Calculations on ZnBe2Si3N6 in C222, no. 21 with r2SCAN yield an enthalpy of formation of -1.20 eV atom⁻¹.

With r²SCAN+U, we obtain for CaMnSeO4 in P4/mmm, no. 123 a total magnetic moment per atom of 0.00 Bohr magnetons per atom.

Calculations on TiRu2O6 in C2/m, no. 12 with r2SCAN yield a volume of 10.3 Å^3/atom.

With r2SCAN, we obtain for RbPoO3 in Pm-3m, no. 221 a bulk modulus B_0 of 125 GPa.

Calculations on Mg2MnWN4 in Pmma, no. 51 with r2SCAN yield an enthalpy of formation of -0.82 eV atom⁻¹.

With r2SCAN, we obtain for Sr2InAlO5 in P21/c a theoretical energy band gap of 3.00 eV.

Calculations on Cs2Ga6Ge3Te14 in P-3m1, no. 164 with HSE06 yield a theoretical energy band gap of 0.99 eV.

Calculations on ZnNi2GeO5 in C2/c, no. 15 with r²SCAN+U yield a largest atomic magnetic moment of 1.67 μ_B, a magnetization of 0.00 T and an energy advantage of parallel spin alignment over the best alternative arrangement of -35 meV per magnetic atom.

With HSE06 with spin-orbit coupling, we obtain for Na2Ba2Ag2Pb3Bi2Te7 in P3m1 a theoretical energy band gap of 0.28 eV.

Calculations on the (11-20) surface of Mn4Rh3Pt in R-3m with r2SCAN yield a surface energy γ of 1.95 J/m².

Calculations on BaGa2TiO6 in P-31m, no. 162 with r2SCAN yield a volume of 14.4 Å^3/atom.

Calculations on InNbO3 in Pm-3m, no. 221 with r2SCAN yield a volume of 13.2 Å^3/atom.

Calculations on iron(III) selenide in C2/c, no. 15 with r2SCAN yield a calculated density of 4.57 g cm⁻³ and a cohesive energy of 3.68 eV atom⁻¹.

Calculations on Fe2IrGa in P4/mmm, no. 123 with r2SCAN yield a largest atomic magnetic moment of 2.98 μ_B, a magnetization of 1.35 T, a magnitude of the spin polarisation P at the Fermi energy of 60 % and an energy advantage of parallel spin alignment over the best alternative arrangement of 5 meV per magnetic atom.

Calculations on the (210) cubic Laves phase ScFe2 surface with r2SCAN yield a work function of 3.59 eV.

With r2SCAN, we obtain for BaPtS3 in Pnma, no. 62 a volume of 22.6 Å^3/atom.

With r²SCAN+rVV10, we obtain for MnSnS2 in Pmn2_1, no. 31 a calculated density of 4.29 g cm⁻³, an energy relative to competing phases of 28 meV atom⁻¹ and a cohesive energy of 4.05 eV atom⁻¹.

Calculations on BaBiCuF7 in P1, no. 1 with r2SCAN yield a calculated density of 6.21 g cm⁻³, an energy relative to competing phases of 19 meV atom⁻¹ and a cohesive energy of 4.30 eV atom⁻¹.

Calculations on In3Ge2 in P-3m1, no. 164 with PET-MAD, harmonic, on a structure that the potential relaxed and DFT didn't yield a frequency of the softest zone-centre optic mode with a machine-learning interatomic potential (negative when imaginary) of 4 cm-1, a ML-potential frequency of the top Gamma-point phonon excluding the LO shift of 296 cm-1, a lowest cell-doubling zone-boundary phonon frequency (MLIP, imaginary modes shown as negative) of -27 cm-1, a frequency of the most unstable phonon mode with a machine-learned interatomic potential (negative, or 0 if all modes are stable) of -27 cm-1 and a phonon ω_max (MLIP) of 296 cm-1.

With r2SCAN, we obtain for the (001) HfTi2O6 surface in C2/m, no. 12 a surface energy γ of 1.01 J/m².

Calculations on Ti2Mn3Ga in P6_3/mmc, no. 194 with r2SCAN yield a bulk modulus B_0 of 82 GPa.

Calculations on ZnNi3O4 in I4/mmm, no. 139 with r²SCAN+U yield a largest atomic magnetic moment of 1.66 μ_B, a magnetization of 0.00 T and an energy advantage of parallel spin alignment over the best alternative arrangement of -104 meV per magnetic atom.

With r2SCAN, we obtain for Na2Ti3N4 in P-3m1 an enthalpy of formation of -1.39 eV atom⁻¹.

Calculations on Ta5W2Fe6 in R-3m, no. 166 with r2SCAN yield a bulk modulus B_0 of 213 GPa.